DFT results

* amorphous SiO2 with 4.1 OH per nm², (benzene)(1,3-cyclohexadiene)ruthenium adsorbed, 1.45 nm² cell: transition-state theory on rev-vdW-DF2//r2SCAN+rVV10 (remark: not checked against measurements; one patch of a glass that a learned potential made; the slab has a lower form) Arrhenius activation energy of molecular desorption at 250 °C 0.83 eV, base-10 logarithm of the rate constant for desorption of the intact molecule in s⁻¹ at 150 °C 8.0, base-10 logarithm of the rate constant for desorption of the intact molecule in s⁻¹ at 250 °C 9.9, base-10 logarithm of the rate constant for desorption of the intact molecule in s⁻¹ at 350 °C 11.2, base-10 logarithm of the rate constant for desorption of the intact molecule in s⁻¹ at 450 °C 12.1
* hydroxylated (0001) surface of α-Al2O3 with a bridging OH density of 15.3 nm⁻², reaction O-H* + SiHCl3 → O-SiHCl2* + HCl (first ligand exchange), periodic surface cell, 1.37 nm²: ωB97M-V//r2SCAN+rVV10 (remark: not checked against measurements) reactant adsorption energy (negative if bound) -0.50 eV, energy change on going from the separated reactants to the separated products -0.34 eV, reaction energy from separated reactants to separated products, best site found -0.60 eV
* bare (0001) face of ruthenium, reaction Hf(OiPr)4 → Hf(OiPr)3* + OiPr* (Hf(OiPr)4 = tetraisopropoxohafnium) at a full inhibitor layer of butanethiol (bound by BuSH → C4H9S* + ½ H2; 5.7 per nm²), 1.57 nm² supercell, gas pressure 10 Pa: transition-state theory on rev-vdW-DF2//r2SCAN+rVV10 (remark: not checked against measurements; a surface atom is drawn up, over an unknown barrier; from a constrained structure, not a true saddle; its electronic state is in doubt; with estimated vibrations) log k (base 10, k in s⁻¹) for the surface reaction from the adsorbed state at 250 °C -69.8
* rhombohedral ZnInGaO4 (R3m), Be at the Zn position (Be_{Zn}), ordered host, 1×10²⁰ defects per cm³ in charge state 0: r2SCAN + T-matrix and Boltzmann transport (remark: this method missed its lab check; the real, disordered material conducts heat much less well) lattice thermal conductivity perpendicular to the c axis at room temperature 24.2 W m-1 K-1, κ_L ∥ c at room temperature 18.5 W m-1 K-1
* bare monoclinic HfO2(-111), surface O atom (bonded to 2 Hf, and to Hf of the adsorbate; level with the adsorbate-free surface's top heavy atom) beside the adsorbed product of the step Hf(NEtMe)4 → Hf(NEtMe)3* + NEtMe*, coverage 0.76 per nm²: HSE06 ΔSCF on r2SCAN+rVV10 geometries (remark: its lab check passed, but had no case like this; the product may have lower forms) binding energy E_b of the oxygen 1s level with respect to the vacuum level of the surface without adsorbates (calibrated to one measured line) 535.39 eV, ΔBE(O 1s) vs. the substrate peak -0.09 eV
* a-In–Ga–Zn–O with cation ratio In:Ga:Zn = 5:1:3, O atom (of a hydroxyl; neighbours In at 2.18 Å (which has 6 O), Zn at 2.20 Å (6 O), In at 2.25 Å (6 O); H at 0.978 Å; 0.98 Å from the defect) at interstitial H (charge +1; as a hydroxyl; nearest metals In at 2.6 Å, Zn at 2.6 Å, In at 2.6 Å, In at 2.6 Å and In at 2.7 Å), 1 eV smearing, energy calibration from the experimental ZnO peak position: r2SCAN with half a core hole (remark: not checked against measurements; a learned potential made the glass) absolute height of the 1st of 2 peaks in the oxygen K-edge absorption spectrum 1.14 Mb, O K-edge absorption cross section at the 2nd of 2 peaks 1.23 Mb
* thermal ALD of molybdenum films on Mo(110) from Mo(C6H6)2, with O2 as the second reactant, doses: 10 Pa for 2 s then 100 Pa for 10 s, with 5 s purges: a mean-field microkinetic model on RPBE//rev-vdW-DF2 (worse than guessing on published processes) (remark: this model missed its lab check; the model has no sink for the precursor's carbon, so any that stays limits growth; saturation is unsure, as dense layers rebuild the surface; unlimited, CVD-like growth from an endless supply of gas, with solid Mo2C favoured; the precursor alone deposits more if its residues can form a compound) net Mo loading per cycle at T = 300 °C 38 atoms/nm², net Mo loading per cycle at T = 400 °C 38 atoms/nm²
* Si-I, vanadium interstitial defect, charge 0, spin 5/2, about Td symmetry, nucleus: Si with 4 Si at 2.35 to 2.36 Å, 5.95 Å from the atom with the most spin, mean of 12 alike: PBEsol on HSE06 geometries (remark: the ground state is unsure; the isotropic part lacks core polarization) isotropic HFCC of ²⁹Si -4.24 MHz, anisotropic ²⁹Si hyperfine constant b (A∥ = a + 2b) -0.17 MHz
* rutile SnO2 (P42/mnm), Au on Sn's site: HSE (remark: a lower state may be missing) ZPL for capture of a valence-band hole (initial charge state 0) 1.87 eV, Franck-Condon shift d_FC for capture of a hole by a center of charge 0 1.12 eV, mean energy of the phonons coupled to hole capture by a centre of charge 0 61 meV, lower bound to the Huang-Rhys S factor for hole capture at a centre in charge state 0 18.3, classical nonradiative hole-trapping barrier (defect charge 0 before capture) 0.13 eV, emission maximum assuming radiative hole capture by a center of charge 0 0.75 eV